* Na4AlGaF10 (space group C2/m), +5.4% shear strain between [100] and [010]: CAM-B3LYP threshold energy for strong absorption (10 per micrometer) 12.25 eV, R(589 nm) 1.386 %, refractive index at a wavelength of 589 nm 1.267, extinction coefficient κ (λ = 589 nm) 0.000, refractive index at a wavelength of 193 nm 1.292, extinction coefficient κ (λ = 193 nm) 0.000
* gamma-Si3N4 (space group Fd-3m), +1.5% biaxial strain in the (111) plane: DFT (r2SCAN) threshold energy for strong absorption (10 per micrometer) 6.286 eV, R(589 nm) 14.71 %, refractive index at a wavelength of 589 nm 2.244, extinction coefficient κ (λ = 589 nm) 0.000, refractive index at a wavelength of 193 nm 2.843, extinction coefficient κ (λ = 193 nm) 0.191 [observed: unstrained Si3N4 (amorphous): refractive index 2.05]
* K2NaYCl6 (space group R-3), +3% biaxial strain in the (0001) plane, other dimensions held: DFT-PBEsol threshold energy for strong absorption (10 per micrometer) 5.358 eV, R(589 nm) 7.393 %, refractive index at a wavelength of 589 nm 1.747, extinction coefficient κ (λ = 589 nm) 0.000, refractive index at a wavelength of 193 nm 1.611, extinction coefficient κ (λ = 193 nm) 0.345
* K2CuAgHf2Se6 (space group Amm2): DFT-PBEsol threshold energy for strong absorption (10 per micrometer) 1.862 eV, R(589 nm) 37.26 %, refractive index at a wavelength of 589 nm 3.832, extinction coefficient κ (λ = 589 nm) 1.041, refractive index at a wavelength of 193 nm 1.919, extinction coefficient κ (λ = 193 nm) 1.547
* SrPbMgH6 (space group P3m1), +3.6% shear strain between [0001] and [1-100]: DFT-PBEsol threshold energy for strong absorption (10 per micrometer) 2.590 eV, R(589 nm) 31.71 %, refractive index at a wavelength of 589 nm 3.575, extinction coefficient κ (λ = 589 nm) 0.099, refractive index at a wavelength of 193 nm 1.450, extinction coefficient κ (λ = 193 nm) 1.780
* beta-beryllia, (100) in-plane biaxial strain of +3%: DFT-PBEsol threshold energy for strong absorption (10 per micrometer) 7.440 eV, R(589 nm) 7.611 %, refractive index at a wavelength of 589 nm 1.762, extinction coefficient κ (λ = 589 nm) 0.000, refractive index at a wavelength of 193 nm 1.995, extinction coefficient κ (λ = 193 nm) 0.000 [observed: unstrained BeO (bromellite, P63mc): refractive index 1.728 (single crystal, birefringent)]
* radium lanthanum osmium oxide (Ra2LaOsO6) (space group Fm-3m), (001) plane strained biaxially by +3%, remaining dimensions unchanged: DFT (r2SCAN) threshold energy for strong absorption (10 per micrometer) 3.085 eV, R(589 nm) 17.29 %, refractive index at a wavelength of 589 nm 2.424, extinction coefficient κ (λ = 589 nm) 0.002, refractive index at a wavelength of 193 nm 2.553, extinction coefficient κ (λ = 193 nm) 1.320
* Sr2LuSbO6 (space group C2/m): DFT-PBEsol threshold energy for strong absorption (10 per micrometer) 4.455 eV, R(589 nm) 12.91 %, refractive index at a wavelength of 589 nm 2.122, extinction coefficient κ (λ = 589 nm) 0.000, refractive index at a wavelength of 193 nm 2.801, extinction coefficient κ (λ = 193 nm) 0.847
* CS2 (space group Cmce): CAM-B3LYP threshold energy for strong absorption (10 per micrometer) 7.158 eV, R(589 nm) 8.641 %, refractive index at a wavelength of 589 nm 1.833, extinction coefficient κ (λ = 589 nm) 0.000, refractive index at a wavelength of 193 nm 2.451, extinction coefficient κ (λ = 193 nm) 0.000
* indium aluminum tungsten oxide (InAlW2O8) (space group P-3m1): hybrid DFT (HSE06) threshold energy for strong absorption (10 per micrometer) 5.379 eV, R(589 nm) 9.114 %, refractive index at a wavelength of 589 nm 1.865, extinction coefficient κ (λ = 589 nm) 0.000, refractive index at a wavelength of 193 nm 2.344
* SrAg2SnS3Se (space group P2): DFT (r2SCAN) threshold energy for strong absorption (10 per micrometer) 2.402 eV, R(589 nm) 26.03 %, refractive index at a wavelength of 589 nm 3.072, extinction coefficient κ (λ = 589 nm) 0.174, refractive index at a wavelength of 193 nm 2.076, extinction coefficient κ (λ = 193 nm) 1.775
* PbTe (lead(II) telluride) (space group P6_3/mmc), [0001] axis strained uniaxially by +2%: DFT (r2SCAN) threshold energy for strong absorption (10 per micrometer) 1.764 eV, R(589 nm) 59.19 %, refractive index at a wavelength of 589 nm 6.133, extinction coefficient κ (λ = 589 nm) 3.038, refractive index at a wavelength of 193 nm 0.599, extinction coefficient κ (λ = 193 nm) 1.957 [observed: unstrained PbTe (rock salt, Fm-3m): refractive index 5.7 (300 K)]
* CuAu-type copper indium disulfide, [110] axis strained uniaxially by +1%: rMS-RPBEl threshold energy for strong absorption (10 per micrometer) 1.678 eV, R(589 nm) 24.59 %, refractive index at a wavelength of 589 nm 2.730, extinction coefficient κ (λ = 589 nm) 0.754, refractive index at a wavelength of 193 nm 1.877, extinction coefficient κ (λ = 193 nm) 1.665 [observed: unstrained CuInS2 (chalcopyrite, I-42d): refractive index 2.6]
* Mg3BN3 (magnesium boronitride) (space group P4/mmm): HSE12s threshold energy for strong absorption (10 per micrometer) 4.711 eV, R(589 nm) 11.93 %, refractive index at a wavelength of 589 nm 2.054, extinction coefficient κ (λ = 589 nm) 0.038, refractive index at a wavelength of 193 nm 2.215, extinction coefficient κ (λ = 193 nm) 0.457
* BeMg2SeTe2 (space group Imm2), -1.2% biaxial strain in the (010) plane: hybrid DFT (HSE06) threshold energy for strong absorption (10 per micrometer) 4.330 eV, R(589 nm) 17.46 %, refractive index at a wavelength of 589 nm 2.436, extinction coefficient κ (λ = 589 nm) 0.000, refractive index at a wavelength of 193 nm 2.467, extinction coefficient κ (λ = 193 nm) 2.481
* H2Ca2O3 (space group P-3m1): ωB97X threshold energy for strong absorption (10 per micrometer) 11.14 eV, R(589 nm) 4.063 %, refractive index at a wavelength of 589 nm 1.505, extinction coefficient κ (λ = 589 nm) 0.000, refractive index at a wavelength of 193 nm 1.569, extinction coefficient κ (λ = 193 nm) 0.000
* CsRbK2Sr4Bi4 (space group I4mm): WC threshold energy for strong absorption (10 per micrometer) 1.722 eV, R(589 nm) 36.14 %, refractive index at a wavelength of 589 nm 3.728, extinction coefficient κ (λ = 589 nm) 0.997, refractive index at a wavelength of 193 nm 0.722, extinction coefficient κ (λ = 193 nm) 1.046
* Sr2HfTiO6 (space group P4/mmm), at 7.5 GPa: B1WC threshold energy for strong absorption (10 per micrometer) 4.587 eV, R(589 nm) 13.04 %, refractive index at a wavelength of 589 nm 2.130, extinction coefficient κ (λ = 589 nm) 0.000, refractive index at a wavelength of 193 nm 1.942, extinction coefficient κ (λ = 193 nm) 0.614
* Hg2Mg2S3Te (space group Cm): DFT (r2SCAN) threshold energy for strong absorption (10 per micrometer) 2.257 eV, R(589 nm) 22.33 %, refractive index at a wavelength of 589 nm 2.729, extinction coefficient κ (λ = 589 nm) 0.387, refractive index at a wavelength of 193 nm 2.248, extinction coefficient κ (λ = 193 nm) 1.573
* SnGe2Br6 (space group C2/m): mTASK threshold energy for strong absorption (10 per micrometer) 4.106 eV, R(589 nm) 15.42 %, refractive index at a wavelength of 589 nm 2.293, extinction coefficient κ (λ = 589 nm) 0.000, refractive index at a wavelength of 193 nm 2.240, extinction coefficient κ (λ = 193 nm) 1.835
* LuHfNO2 (space group Imma): DFT-PBEsol threshold energy for strong absorption (10 per micrometer) 2.962 eV, R(589 nm) 22.96 %, refractive index at a wavelength of 589 nm 2.835, extinction coefficient κ (λ = 589 nm) 0.109, refractive index at a wavelength of 193 nm 2.302, extinction coefficient κ (λ = 193 nm) 1.336
* anatase (titania), uniaxial strain ∥ [100]: -1.5%, transverse dimensions constant: DFT (r2SCAN) threshold energy for strong absorption (10 per micrometer) 3.450 eV, refractive index at a wavelength of 589 nm 2.622, extinction coefficient κ (λ = 589 nm) 0.000, refractive index at a wavelength of 193 nm 1.886 [observed: unstrained TiO2 (anatase, I41/amd): refractive index 2.56 (single crystal, at 589 nm, natural mineral)]
* magnesium cadmium zinc oxide (MgCd2Zn2O5) (space group F222): DFT (r2SCAN) threshold energy for strong absorption (10 per micrometer) 2.578 eV, R(589 nm) 13.06 %, refractive index at a wavelength of 589 nm 2.052, extinction coefficient κ (λ = 589 nm) 0.356, refractive index at a wavelength of 193 nm 1.957, extinction coefficient κ (λ = 193 nm) 0.578
* yttrium indium chloride (YInCl6) (space group C2/m): rev-vdW-DF2 threshold energy for strong absorption (10 per micrometer) 3.896 eV, R(589 nm) 11.00 %, refractive index at a wavelength of 589 nm 1.992, extinction coefficient κ (λ = 589 nm) 0.000, refractive index at a wavelength of 193 nm 1.909, extinction coefficient κ (λ = 193 nm) 0.928
* MoSn2O6 (space group P42/mnm): HLE17 threshold energy for strong absorption (10 per micrometer) 2.975 eV, R(589 nm) 16.26 %, refractive index at a wavelength of 589 nm 2.351, extinction coefficient κ (λ = 589 nm) 0.024, refractive index at a wavelength of 193 nm 2.113, extinction coefficient κ (λ = 193 nm) 0.949
* HfZrTiSnS8 (space group P2/m): SOGGA11 threshold energy for strong absorption (10 per micrometer) 1.589 eV, R(589 nm) 37.73 %, refractive index at a wavelength of 589 nm 3.440, extinction coefficient κ (λ = 589 nm) 1.544, refractive index at a wavelength of 193 nm 2.204, extinction coefficient κ (λ = 193 nm) 1.951
* WTeO6 (space group R-3): HLE17 threshold energy for strong absorption (10 per micrometer) 2.604 eV, R(589 nm) 23.29 %, refractive index at a wavelength of 589 nm 2.865, extinction coefficient κ (λ = 589 nm) 0.001, refractive index at a wavelength of 193 nm 1.018, extinction coefficient κ (λ = 193 nm) 0.744
* Al2B6N5P3 (space group P3m1), [1-100] axis strained uniaxially by -1%: hybrid DFT (HSE06) threshold energy for strong absorption (10 per micrometer) 4.343 eV, R(589 nm) 19.64 %, refractive index at a wavelength of 589 nm 2.592, extinction coefficient κ (λ = 589 nm) 0.017, refractive index at a wavelength of 193 nm 3.249, extinction coefficient κ (λ = 193 nm) 0.976
* SnGeO2 (space group Pc), +1% biaxial strain in the (010) plane, other dimensions held: r2SCAN+rVV10 threshold energy for strong absorption (10 per micrometer) 3.227 eV, R(589 nm) 20.86 %, refractive index at a wavelength of 589 nm 2.681, extinction coefficient κ (λ = 589 nm) 0.006, refractive index at a wavelength of 193 nm 1.644, extinction coefficient κ (λ = 193 nm) 1.260
* CsMg3ZnPAs2 (space group Pmm2), (010) plane strained biaxially by -1.5%, remaining dimensions unchanged: hybrid DFT (HSE06) threshold energy for strong absorption (10 per micrometer) 3.005 eV, R(589 nm) 25.54 %, refractive index at a wavelength of 589 nm 3.040, extinction coefficient κ (λ = 589 nm) 0.090, refractive index at a wavelength of 193 nm 1.349, extinction coefficient κ (λ = 193 nm) 2.225
* ScSiIO6 (space group P312): DFT (LDA) threshold energy for strong absorption (10 per micrometer) 2.116 eV, R(589 nm) 32.94 %, refractive index at a wavelength of 589 nm 3.636, extinction coefficient κ (λ = 589 nm) 0.441, refractive index at a wavelength of 193 nm 1.539, extinction coefficient κ (λ = 193 nm) 1.580
* sodium zinc tin sulfide (Na2ZnSnS4) (space group I-42m): DFT-PBEsol threshold energy for strong absorption (10 per micrometer) 3.007 eV, R(589 nm) 20.04 %, refractive index at a wavelength of 589 nm 2.594, extinction coefficient κ (λ = 589 nm) 0.244, refractive index at a wavelength of 193 nm 2.171, extinction coefficient κ (λ = 193 nm) 1.475